Calculated properties

We ran r2SCAN meta-GGA on GaSr3N3 (P63/m) and found that its frequency of the strongest Raman-active phonon is 135 cm⁻¹, its Raman peak area percent (strongest line) is 36, its scattering efficiency per unit path length and solid angle of the strongest Raman peak is 1300 ×10⁻⁹ per cm per sr, its total Raman scattering efficiency is 3500 ×10⁻⁹ per cm per sr and its average electronic permittivity εel is 6.07. When hole transport in SrBaGeO4 (P212121) is calculated with r2SCAN with spin–orbit coupling (remark: The holes are so heavy that they may hop rather than move in bands, which the calculation assumes), the Seebeck coefficient S at T = 600 K and doping concentration 1e+18 cm⁻³ is 814 μV K⁻¹, the Seebeck coefficient S at T = 600 K and doping concentration 1e+19 cm⁻³ is 615 μV K⁻¹, the Seebeck coefficient S at T = 600 K and doping concentration 1e+20 cm⁻³ is 417 μV K⁻¹ and the Seebeck coefficient S at T = 600 K and doping concentration 1e+21 cm⁻³ is 222 μV K⁻¹.